Computed values

crystal & symmetry & case & method & remark & ΔE$_{sub}$ [eV] \\
\hline
double perovskite strontium aluminum tantalate & - & Fe substitutional on Ta, 1 out of 4 & DFT-PBEsol & doubtful: two programs disagree under PBEsol & 7.2 \\
Nb2AlC MAX phase & P63/mmc & Au substituting for Al, 1 in 8 & DFT (LDA) & doubtful: it includes the strain energy of another functional's geometry & 0.6 \\
Heusler TiCo2Al & Fm-3m & Hg substituting for Al, 1 in 8 & MACE-MPA-0 (machine-learned potential) & - & 2.7 \\
Ti4W4C5 & R3m & B substituting for C (site 2 of 3), 1 in 10 & DFT (LDA) & doubtful: it includes the strain energy of another functional's geometry & 0.4 \\
PbSe$_{2}$ (lead diselenide) & I4/mcm & S substitutional on Se, 1 out of 16 & hybrid DFT (HSE06) & - & 0.1 \\
La2Au4ZnGa3 & C222 & Zr substituting for La, 1 in 6 & SG4 & doubtful: it includes the strain energy of another functional's geometry & 1.9 \\
As$_{3}$In$_{5}$PSb & C2 & S substitutional on As (site 2 of 3), 1 out of 9 & DFT (r2SCAN) & - & 0.2 \\
AlAuTi & F$\bar{4}$3m & Hg substitutional on Al, 1 out of 8 & DFT (r2SCAN) & - & 1.7 \\
MgCdSTe & I212121 & Cl substituting for S, 1 in 8 & mBEEF & doubtful: it includes the strain energy of another functional's geometry & 0.7 \\
Cd$_{4}$Mg$_{3}$Se$_{2}$Te$_{5}$ & P1 & Hg substitutional on Cd (site 1 of 4), 1 out of 8 & DFT (LDA) & doubtful: it includes the strain energy of another functional's geometry & 0.4 \\
AgCu3Zn4 & P4/mmm & Au substituting for Cu (site 3 of 3), 1 in 12 & PET-OMAD-S (machine-learned potential) & - & -0.2 \\
Mo (molybdenum) & Im$\bar{3}$m & Zr on a lattice site, 1 out of 32 & r2SCAN+D3(BJ) & doubtful & -0.2 \\
C$_{3}$N & Cmmm & Si substitutional on C (site 2 of 2), 1 out of 24 & HSE06+D3(BJ) & doubtful: the cell isn't fully relaxed & 4.3 \\
Cu2CdSnS2Se2 & C2 & Pb substituting for Sn, 1 in 4 & r2SCAN+rVV10 & - & 0.7 \\
AlB2-type MnB2 & P6/mmm & Cd substituting for Mn, 1 in 8 & DFT-PBEsol & - & 5.5 \\
C$_{4}$HfW$_{3}$ & P$\bar{1}$ & Zr substitutional on W (site 2 of 2), 1 out of 12 & r2SCAN+SOC & doubtful: it includes the strain energy of another functional's geometry & -3.1 \\
In$_{6}$LaY & P4/mmm & Zn substitutional on In (next to 8 In, 2 La and 2 Y), 1 out of 24 & DFT-PBEsol & - & 0.5 \\
Te$_{4}$Zr$_{5}$ & I4/m & N substitutional on Te, 1 out of 12 & DFT (r2SCAN) & - & 0.6 \\
MoS$_{3}$TaTe & Pm & Cl substitutional on S (site 1 of 6), 1 out of 12 & r2SCAN+D3(BJ) & - & 0.6 \\
AsRu$_{5}$Ta$_{2}$ & Pbam & Nb substitutional on Ta, 1 out of 8 & r2SCAN+SOC & doubtful: it includes the strain energy of another functional's geometry & 0.2 \\
Cr$_{2}$O$_{11}$Ta$_{2}$ & R$\bar{3}$m & H substitutional on O (site 3 of 3), 1 out of 22 & rVV10 & - & 3.2 \\
AuGa$_{4}$Ir$_{3}$Sr$_{2}$ & C222 & Ge substitutional on Ga (site 1 of 3), 1 out of 12 & BEEF-vdW & doubtful: it includes the strain energy of another functional's geometry & 0.1 \\
ordered BaIn$_{3.5}$Al$_{0.5}$ & C222 & Pb substitutional on In (site 1 of 5), 1 out of 21 & BLYP & doubtful: it includes the strain energy of another functional's geometry & 0.1 \\
ordered MoAs$_{0.5}$P$_{0.5}$ & P$\bar{6}$m2 & W substitutional on Mo, 1 out of 18 & r2SCAN+rVV10 & doubtful: it includes the strain energy of another functional's geometry & 0.6 \\